Calculations on Mn at the Hf position (MnHf) in Ba2HfO4 (I4/mmm) with DFT-HSE06 yield an E(+/0) - E_VBM of 0.20 eV, a donor ionization energy (+/0) of 4.65 eV, an acceptor ionization energy (0/-) of 2.04 eV, an E_CBM - E(0/-) of 2.82 eV, an E(-/2-) - E_VBM of 3.17 eV and an E_CBM - E(-/2-) of 1.68 eV.